Simulation summary

We ran harmonic transition-state theory on r2SCAN+rVV10//rev-vdW-DF2 on CH3CH(CH3)OH* → CH3CH(CH2)OH* + H* on Ru(0001) precovered with 5.9 Cl/nm² (1.02 nm² cell) (remark: the same calculation in rev-vdW-DF2 missed its lab check on clean surfaces' barriers; any barrier to entering the layer is left out; may be too fast, as any rise to the separated fragments isn't counted) and found that its log₁₀ of the reaction probability per gas-surface collision at 300 °C, without blocking by the layer is -0.7. When the loss of one H atom from adsorbed CH3OH to the Mo(321) surface, leaving CH2OH* and H*, at a CO precoverage of 9.0 per nm² (1.11 nm² cell) is calculated with harmonic transition-state theory on r2SCAN+rVV10//rev-vdW-DF2 (remark: the same calculation in rev-vdW-DF2 missed its lab check on clean surfaces' barriers; the layer has a lower arrangement that the search missed; the search may have missed a lower arrangement of the layer; any barrier to entering the layer is left out), the log₁₀ of the reaction probability per gas-surface collision at 300 °C, without blocking by the layer is -4.7.